RbNaRhF6 (rubidium sodium rhodium fluoride) (P312)
functional: HISS
largest single-site spin moment (m_max): 0.726 μ_B

HfSb (hafnium antimonide) (P63/mmc)
functional: r2SCAN meta-GGA
electronic DOS in a window of about ±0.2 eV centered on the Fermi energy: 0.363 states/eV per atom

ordered Mg0.5Hg0.5S (Cm)
functional: HSE06 hybrid DFT
calculated direct band gap: 2.070 eV

LaInHgS3 (Cmcm)
functional: BEEF-vdW
calculated direct band gap: 1.550 eV

Sc3NbMn4 intermetallic (Pmmm)
functional: MACE-MPA-0 (machine-learned potential)
remark: without LO-TO splitting
highest phonon wavenumber at q = 0 (without LO–TO splitting): 189 1/cm

SrAlGeH (P3m1), biaxial ε∥ = +1%, (10-10) plane
functional: DFT (PBEsol)
min. optical phonon freq. at Γ (imag. as negative): 116.0 1/cm

Sr2PtAuGa12 intermetallic (I4/mmm), (100) plane strained biaxially by +3%, remaining dimensions unchanged
functional: DFT (PBEsol)
calculated VBM–CBM gap: 0.0 eV

orthorhombic HgO
functional: r2SCAN+D3(BJ)
photon energy at which the absorption coefficient reaches 10 μm⁻¹: 2.838 eV
optical reflectance for 589 nm light: 21.74 %
RI at 589 nm: 2.723
RI at 193 nm: 1.811
extinction coefficient k at 193 nm: 1.067
expt.: refractive index = 2.5 (montroydite, at 589 nm)

EuI2 (Pnma)
functional: r2SCAN meta-GGA
remark: doubtful
directionally averaged hole effective mass (harmonic mean): 7.152 m_e

La4PdO7 (C2/m), -1.5% uniaxial strain along [100]
functional: EV93
calculated direct band gap: 0.920 eV

Cs3RbOI2 (Immm)
functional: DFT-LDA
volume per atom: 40 Å3/atom

Bi3GaS3Te3 (Pm), lattice parameters set to Bi3SbS3Te3 values
functional: r2SCAN+rVV10
mean nearest-neighbor separation: 2.682 angstrom
average distance from the Ga site to its 6 nearest neighbors: 2.916 angstrom

Ti2CoAl2 (R3m)
functional: EAM (force field)
volume per atom: 16 Å3/atom

Cs2ZrBr5Cl (I4mm)
functional: r2SCAN meta-GGA
volume per atom: 36 Å3/atom

LaYO3 (P3m1)
functional: r2SCAN meta-GGA
formation energy: -3.8 eV/atom

Zr3Ti3Sn2Pb intermetallic (P-62m)
functional: r2SCAN-L
remark: doubtful: it includes the strain energy of another functional's geometry
formation energy: -0.3 eV/atom